First-principles data

Compound & Symmetry & System & Method & net spin moment [μ_B/atom] \\
\hline
CrCs2Br6 & Fm-3m & +2% uniaxial strain along [110] & r2SCAN & 0.26 \\
RuAgF6 & R-3 & -1.2% uniaxial strain along [0001] & r2SCAN & 0.38 \\
BiPu4Sb3 & Pm-3m & - & HSE06 & 2.51 \\
B2 cobalt monosilicide & - & +1% uniaxial strain along [111], other dimensions held & PBEsol+SOC & 0.24 \\